{"compound": "AuMnC2O6", "space_group": "R-3", "method": "PBE", "volume per atom [Å³ per atom]": 11.3}